We ran HSE06+D3 on the samarium magnesium hydride SmMg₂H₇ in P4₁2₁2 and found that its formation energy is -0.4 eV/atom.